- NbWO4(100) surface in Cmmm, #65, 10.6 Å thick film: GGA-PBE mean nearest-neighbour distance 1.974 Å, separation of the film's two opposite outermost atomic planes 9.886 Å, shortest nearest-neighbor distance 1.856 Å
- TaSi in Fm-3m, #225: GGA-PBE density of states within about 0.4 eV of the Fermi energy 0.595 states/eV per atom
- PtPdGe2(010) surface in Pmn2_1, #31, 17.2 Å thick film: PET-MAD-S 1.6 (machine-learned potential) γ_surf 1.4 J/m²
- Ba2OS in R-3m, (11-20) surface, 6.2 Å film: HSEsol calculated energy band gap 2.5 eV